Computed values

rhombohedral SnMg2GeO6 in R3, #146
functional: rigid-ion Morse (force field)
lowest q = 0 optical phonon frequency ν_opt (minus sign if imaginary): 179.6 cm^-1

rhombohedral Co2PF in R-3m, #166
functional: CHGNet 0.3.0 (machine-learned potential)
remark: doubtful: it relaxed to a cell whose proportions differ from the given one's by over 8%
lowest q = 0 optical phonon frequency ν_opt (minus sign if imaginary): -152.6 cm^-1

trigonal Ge5Si3 in P3m1, #156
functional: PET-MAD-S 1.6 (machine-learned potential)
lowest q = 0 optical phonon frequency ν_opt (minus sign if imaginary): 56.48 cm^-1

tetragonal ZnLa2SiO6 in P4/mmm, #123
functional: DFT-PBEsol
lowest q = 0 optical phonon frequency ν_opt (minus sign if imaginary): -122.9 cm^-1

orthorhombic Cu2AgCo in Cmmm, #65
functional: EAM (force field)
lowest q = 0 optical phonon frequency ν_opt (minus sign if imaginary): 64.69 cm^-1

hexagonal AlBaSi in P-6m2, #187, -1.5% equibiaxial strain in (0001), other strain components zero
functional: PET-OMAD-S (machine-learned potential)
lowest q = 0 optical phonon frequency ν_opt (minus sign if imaginary): 98.99 cm^-1

rhombohedral HfSiC2 in R3m, #160, +2.25% [11-20]/[1-100] shear strain
functional: DFT (LDA)
lowest q = 0 optical phonon frequency ν_opt (minus sign if imaginary): 122.8 cm^-1

tetragonal B2AsSb in P-4m2, #115
functional: DFT-PBE
lowest q = 0 optical phonon frequency ν_opt (minus sign if imaginary): 156.0 cm^-1

tetragonal SnPbCs2Cl6 in P4/mmm, #123
functional: MACE-MPA-0 (machine-learned potential)
lowest q = 0 optical phonon frequency ν_opt (minus sign if imaginary): -84.67 cm^-1

trigonal GaInPSb in P3m1, #156, (0001) in-plane biaxial strain of -2.4%
functional: PET-OMat-S (machine-learned potential)
lowest q = 0 optical phonon frequency ν_opt (minus sign if imaginary): 39.82 cm^-1

trigonal Mo4BCP2 in P-3m1, #164
functional: SevenNet-0 (machine-learned potential)
lowest q = 0 optical phonon frequency ν_opt (minus sign if imaginary): 74.65 cm^-1

rhombohedral NaSbSSe in R3m, #160
functional: DFT-PBE
lowest q = 0 optical phonon frequency ν_opt (minus sign if imaginary): 62.06 cm^-1

TiSnS4 in Pc
functional: SevenNet-l3i5 (machine-learned potential)
lowest q = 0 optical phonon frequency ν_opt (minus sign if imaginary): 63.46 cm^-1

ScLi2 in I4/mmm, on the lattice of ScAg2
functional: PET-OMat-S (machine-learned potential)
lowest q = 0 optical phonon frequency ν_opt (minus sign if imaginary): 266.2 cm^-1

tetragonal Al3Co in P4/mmm, #123
functional: PET-OMat-S (machine-learned potential)
lowest q = 0 optical phonon frequency ν_opt (minus sign if imaginary): 70.27 cm^-1

rhombohedral Sc3Y2N5 in R-3m, #166
functional: DFT-PBEsol
lowest q = 0 optical phonon frequency ν_opt (minus sign if imaginary): 101.7 cm^-1